Simulation summary

NaMn2F6 in Pmn21 | DFT-r2SCAN | density 3.50 g/cm^3 | ΔE vs. competing phases 15 meV/atom | cohesive energy E_c 4.34 eV atom⁻¹ | DOS(E_F) 0.16 per eV per atom
Ba2RuPo6 in Fm-3m | r2SCAN+rVV10 | density 8.92 g/cm^3 | cohesive energy E_c 3.52 eV atom⁻¹ | DOS(E_F) 0.583 per eV per atom
BaMnPb in P4/nmm | DFT-r2SCAN | density 6.85 g/cm^3 | cohesive energy E_c 3.15 eV atom⁻¹ | DOS(E_F) 0.066 per eV per atom
Mn2VO4 in C2/m | DFT-r2SCAN | density 4.87 g/cm^3 | cohesive energy E_c 5.48 eV atom⁻¹
AgClF in Cmmm | DFT-r2SCAN | density 4.68 g/cm^3 | ΔE vs. competing phases 38 meV/atom | cohesive energy E_c 2.57 eV atom⁻¹ | DOS(E_F) 0.40 per eV per atom
Li2YCo3O8 in R-3m | DFT-r2SCAN | density 4.58 g/cm^3 | ΔE vs. competing phases 84 meV/atom | cohesive energy E_c 5.03 eV atom⁻¹ | DOS(E_F) 0.22 per eV per atom
T2-molybdenum borosilicide | DFT-r2SCAN | density 8.74 g/cm^3 | ΔE vs. competing phases 3 meV/atom | cohesive energy E_c 6.07 eV atom⁻¹ | DOS(E_F) 0.57 per eV per atom; vs experiment: density 8.8 g/cm³ (T2, tetragonal D8)
K2NiAs2 in Cmcm | DFT-r2SCAN | density 3.73 g/cm^3 | ΔE vs. competing phases 182 meV/atom | cohesive energy E_c 2.77 eV atom⁻¹ | DOS(E_F) 0.43 per eV per atom
Ca2NiO2(AsO4) in Cmc21 | r2SCAN+U | density 4.09 g/cm^3 | ΔE vs. competing phases 70 meV/atom
RbSb4F13 in P1 | r2SCAN+D3 | density 4.35 g/cm^3 | ΔE vs. competing phases 47 meV/atom
nickel monosulfide (NiS) in P4_2/m | DFT-r2SCAN | density 5.22 g/cm^3 | cohesive energy E_c 4.23 eV atom⁻¹ | DOS(E_F) 0.06 per eV per atom; vs experiment: NiS (phase not stated): density 5500 kg/m³, or 5.5 g/cm³, cohesive energy 797 kJ/mol (heats of formation)
MnCrO4 in Cmmm | r2SCAN+U | density 5.03 g/cm^3
BiOsO4 in P2/c | DFT-r2SCAN | density 9.83 g/cm^3 | ΔE vs. competing phases 34 meV/atom | cohesive energy E_c 4.79 eV atom⁻¹
Rb2PtAs2 in Cmmm | DFT-PBE | density 5.42 g/cm^3 | cohesive energy E_c 3.04 eV atom⁻¹ | DOS(E_F) 0.86 per eV per atom
Mn4FeRh in Cmmm | DFT-r2SCAN | density 7.72 g/cm^3 | ΔE vs. competing phases 71 meV/atom | cohesive energy E_c 3.99 eV atom⁻¹ | DOS(E_F) 0.60 per eV per atom
BaAu2Ge2 in I4/mmm | DFT-r2SCAN | density 9.83 g/cm^3 | ΔE vs. competing phases 8 meV/atom | cohesive energy E_c 3.85 eV atom⁻¹ | DOS(E_F) 0.35 per eV per atom
HfSiTe4 in Cmc2_1 | r2SCAN+rVV10 | density 6.84 g/cm^3 | ΔE vs. competing phases 30 meV/atom | cohesive energy E_c 4.09 eV atom⁻¹
BeH(BH4) in I2_12_12_1 | DFT-r2SCAN | density 0.68 g/cm^3 | cohesive energy E_c 3.20 eV atom⁻¹
IrTeBr in C2/m | optB86b-vdW | density 8.80 g/cm^3
CrTiSbO6 in P42nm | r2SCAN+U | density 5.47 g/cm^3 | ΔE vs. competing phases 2 meV/atom
BaAlSiH in P3m1 | r2SCAN+rVV10 | density 3.83 g/cm^3 | ΔE vs. competing phases -77 meV/atom | cohesive energy E_c 3.84 eV atom⁻¹
PaCo2Be2 in I4/mmm | DFT-r2SCAN | density 9.77 g/cm^3 | ΔE vs. competing phases 35 meV/atom | cohesive energy E_c 4.86 eV atom⁻¹ | DOS(E_F) 0.61 per eV per atom
KCuHfS3 in Cmcm | DFT-r2SCAN | density 4.89 g/cm^3 | cohesive energy E_c 4.81 eV atom⁻¹
TmPdZn in Pnma | DFT-r2SCAN | density 10.10 g/cm^3 | DOS(E_F) 0.41 per eV per atom
KBa2Nb3O10 in Amm2 | DFT-r2SCAN | density 5.42 g/cm^3 | ΔE vs. competing phases 22 meV/atom | cohesive energy E_c 6.33 eV atom⁻¹
CoReF6 in R-3 | r2SCAN+U | density 5.75 g/cm^3
RbBrCl4 in I4/mcm | r2SCAN+rVV10 | density 2.70 g/cm^3 | cohesive energy E_c 2.11 eV atom⁻¹
Ca(O2)2 in P42/mnm | DFT-r2SCAN | density 2.30 g/cm^3 | ΔE vs. competing phases 141 meV/atom | cohesive energy E_c 3.85 eV atom⁻¹
YIrPtSi in Cmcm | DFT-r2SCAN | density 11.58 g/cm^3 | cohesive energy E_c 6.69 eV atom⁻¹ | DOS(E_F) 0.288 per eV per atom
LiNbOsSi in F-43m | DFT-PBE | density 9.44 g/cm^3 | cohesive energy E_c 5.87 eV atom⁻¹
Cs2AuSn2 in I-4 | DFT-r2SCAN | density 5.22 g/cm^3 | ΔE vs. competing phases 81 meV/atom | cohesive energy E_c 2.58 eV atom⁻¹
AgMnF4 in P-1 | r2SCAN+U+rVV10 | density 5.33 g/cm^3 | ΔE vs. competing phases 33 meV/atom